Computed values

- Rh2FeAl (P4/mmm): HSEsol N(E) within ~0.2 eV of EF 0.197 states/eV per atom, spin polarization P close to the Fermi level -29.20 %, largest local magnetic moment (spin contribution) 3.608 μ_B
- YNbO4 (P2/c), under uniaxial strain of +2.4% in the [100] direction, other dimensions fixed: r²SCAN (remark: without LO-TO splitting) highest Γ-point phonon frequency 786 cm-1 [lab value: unstrained YNbO4 (M fergusonite (monoclinic), C2/c): highest zone-centre phonon 815 cm⁻¹ (powder, Raman-active modes only, Raman spectroscopy)]
- Sc3Pt2Mg (P4/mmm): PBEsol min. optical phonon freq. at Γ (imag. as negative) 66.07 cm-1
- TiGe3C4 (P3m1): LMBJ calculated bandgap 1.31 eV
- Al2SnSi3O11 (P1): rVV10 (remark: without LO-TO splitting) highest Γ-point phonon frequency 1056 cm-1
- AgAl (Pmma): r²SCAN bulk modulus B0 103 GPa
- B2 VRu (Pm-3m), (110)-plane biaxial strain: +1%: HSE06 calculated bandgap 0.00 eV [lab value: unstrained VRu (CsCl type, Pm-3m): band gap 0 eV (a metal, no gap)]
- Sn3Ge3Pb4 (R3m): N12 N(E) within ~0.2 eV of EF 0.190 states/eV per atom
- Ca4La4IrRu (I4/mmm): PET-OMat-S (machine-learned potential) (remark: without LO-TO splitting) highest Γ-point phonon frequency 215 cm-1
- BaSrHf2O6 (R3): HSE06 ρ 7.285 g/cm^3, average distance from each atom to its closest neighbor 2.153 Å, unit cell dimension a 5.686 Å, c-axis lattice parameter 16.55 Å, mean bond length at the Sr site for 6-fold coordination 2.539 Å, mean bond length at the Ba site for 6-fold coordination 2.711 Å
- Si2GeSn (P-4m2): LDA (remark: doubtful: the gap is so narrow that the bands may be crossed or inverted) calculated bandgap 0.13 eV
- BaPd2Cu3 (P6/mmm): r²SCAN N(E) within ~0.2 eV of EF 0.273 states/eV per atom, Drude ħω_p (rms average over x, y and z) 4.778 eV, ωp (basal plane) 4.728 eV, Drude plasma energy ħω_p along the c axis 4.877 eV, ⟨ρλ⟩ (orientational average) 16.24 10⁻¹⁶ Ω m², ρλ perpendicular to the c-axis 15.96 10⁻¹⁶ Ω m²
- LaInSi (Pmmm): r²SCAN N(E) within ~0.2 eV of EF 0.350 states/eV per atom, Drude ħω_p (rms average over x, y and z) 2.937 eV, ⟨ρλ⟩ (orientational average) 32.98 10⁻¹⁶ Ω m²
- YScN2 (P3m1): r2SCAN+SOC average electron effective mass 0.22 m0
- SrPtGe3 (I4mm): r²SCAN ρ0 × λ (∥ c) 20.40 10⁻¹⁶ Ω m²
- rhombohedral WS2, +4.5% [1-100]/[11-20] shear strain: HSE06+D3(BJ) calculated minimum direct energy gap 2.315 eV [lab value: unstrained WS2 (3R, R3m): smallest direct gap 2.06 eV (77 K, A exciton transition energy, exciton binding not added)]